Within PBEsol, the (100) surface of Ti2CSi (Imm2) (5.9 Å film) is found to have a mean NN distance of 2.079 angstrom, a height difference between the highest and lowest nuclei in the film of 4.899 angstrom and a shortest interatomic distance of 1.909 angstrom.
ordered Al0.5Ga0.5Sb (P-4m2) was studied in LDA (remark: doubtful: it includes the strain energy of another functional's geometry), where its formation energy referenced to the F-43m phases of GaSb and AlSb equals 4.255 meV/atom.
Within PET-OMat-S (machine-learned potential), Pb3SeTe2 (P-3m1) is found to have a cell volume per atom of 33.5 Å³/atom.
Within PBEsol, an ordered Cd0.25Zn0.75O(010) slab (Cm) (t_film = 5.0 Å) is found to have a specific surface energy of 0.94 J m⁻².
Within PBE, the (110) surface of L10 AuCu (P4/mmm) (12.0 Å film) (remark: doubtful: it includes the strain energy of another functional's geometry) is found to have a specific surface energy of 1.13 J m⁻².
an ordered W0.25Mo0.75(010) slab (Immm) (t_film = 6.7 Å) was studied in PBEsol, where its average DOS within approximately ±0.2 eV of the Fermi level equals 0.976 states/eV per atom.
Within PBEsol, In4AlGaP4As2 (C222) is found to have a formation energy from the elements of -0.26 eV atom⁻¹.
an Y2Ni2Al(100) slab (Immm) (t_film = 6.2 Å) was studied in PBEsol, where its specific surface energy equals 1.53 J m⁻².
Within PBEsol, the neutral V_{N} defect in TaNbN (P3m1) (27-atom supercell, referenced to the pure elements) is found to have an E_form of 3.05 eV.
BaSrHgBi2 (Ima2) was studied in MACE-MPA-0 (machine-learned potential), where its compression modulus equals 25 GPa.
Within PBE+D3, the neutral H_{i} defect in ordered In2Te2.5S0.5 (Cm) (30-atom supercell, referenced to the pure elements) (remark: doubtful: it includes the strain energy of another functional's geometry) is found to have an E_form of 0.21 eV.
Within SCAN, a freestanding sheet of ScBiSb2Se3Te3 (remark: doubtful) is found to have a conduction band minimum below the vacuum level of 4.75 eV.
Within r2SCAN, the neutral V_{Sn} defect in half-Heusler TiPtSn (24-atom supercell, referenced to the pure elements) is found to have an E_form of 4.42 eV.
Within PET-OMat-S (machine-learned potential), an ordered Ge0.75Sn0.25(11-20) slab (P3m1) (4.2 Å thick hydrogen-passivated film) is found to have a surface energy referenced to the bulk and molecular H2 of 0.257 J m⁻².
Within PET-MAD-S 1.6 (machine-learned potential), an ordered Sc0.5Al0.5N(11-20) slab (R-3m) (t_film = 9.1 Å) is found to have a specific surface energy of 2.92 J m⁻².
A neutral W vacancy in WMoS2Se2 (P-6m2) (24-atom cell, from the pure elements) was studied in MACE-MPA-0+D3(BJ) (machine-learned potential), where its E_form equals 4.48 eV.
Within PBE, the neutral Hf_{i} defect in ordered Hf0.75Zr0.25O2 (I-42m) (24-atom supercell, referenced to the pure elements) (remark: doubtful: it includes the strain energy of another functional's geometry) is found to have an E_form of 4.07 eV.
Within PBE+D3(BJ), α-SnO (P4/nmm) is found to have a compression modulus of 41 GPa. In the lab, SnO (P4/nmm) shows a bulk modulus of 35 GPa.
A (10-10) film of Mg2PtSi (about 7 Å thick (on the ordered crystal's own axes)) was studied in LDA, where its average DOS within approximately ±0.2 eV of the Fermi level equals 0.450 states/eV per atom.
Within PBEsol, Mo2Co (I4/mcm) is found to have a compression modulus of 286 GPa.
The Cd_{In} defect (site 2 of 5) in In5AlP6 (Pm) (1 out of 10) was studied in PBE, where its lattice parameter along the a axis equals 7.176 angstrom, its cell length b equals 4.143 angstrom, its unit cell dimension c equals 10.23 angstrom, its average distance from the dopant site to its 4 nearest neighbors equals 2.560 angstrom and its ΔV_atom/V_atom equals -0.231 %.
A sheet of CdSnCl4 was studied in HSE06@PBE, where its conduction band minimum below the vacuum level equals 3.52 eV.
CaHfS3 (Pnma) was studied in HSE06@PBE, where its calculated band gap Eg equals 1.52 eV.
Within PBEsol, a MnTe(110) slab (Fm-3m) (t_film = 3.9 Å) (remark: not the ground state) is found to have an average DOS within approximately ±0.2 eV of the Fermi level of 0.486 states/eV per atom, a spin polarization near EF of -53.09 % and a maximum spin magnetic moment on a single atom of 4.075 μB.